Calculations on NaZnAs (P4/nmm) with LDA+SOC yield a calculated E$_g$ of 0.21 eV.

With TM, we obtain for Sr$_4$PbO$_5$ (I4) a calculated E$_g$ of 2.55 eV.

Calculations on TiPt$_6$Pd (P4/mmm) (+2% (001) biaxial strain, out-of-plane dimension fixed) with HSE06 yield a calculated E$_g$ of 0.00 eV.

With HISS, we obtain for Ti$_4$LiAg (P4/mmm) a calculated E$_g$ of 0.00 eV.

With LDA, we obtain for ordered Sc$_{0.875}$Ga$_{0.125}$N (I4/mmm) (in the unit cell of Sc$_7$InN$_8$) (remark: doubtful: the gap is so narrow that the bands may be crossed or inverted) a calculated E$_g$ of 0.10 eV.

Calculations on Al3AsSb2 (I-4m2) (+3% uniaxial strain along [001], other dimensions held) with RS-DDH yield a calculated E$_g$ of 1.32 eV.

With DD-PBE0, we obtain for AlBN$_2$ (Pmn2$_1$) (-0.5% biaxial strain parallel to (001)) a calculated E$_g$ of 6.07 eV.

When Si0.5Ge0.5 (alloy, amorphous) is measured, the optical gap is 1.45 eV (film, hydrogenated a-Si,Ge:H, about 50 at.% Ge, glow discharge, Tauc plot). Calculations on ordered Si$_{0.5}$Ge$_{0.5}$ (P-6m2) (+1% biaxial strain parallel to (0001)) with PBEsol yield a calculated E$_g$ of 0.28 eV.